Simulation summary

Calculations on rhombohedral CaSc2ZrO6 (space group No. 146) (7.5 GPa) with r²SCAN+D3(BJ) yield a calculated band gap of 5.02 eV.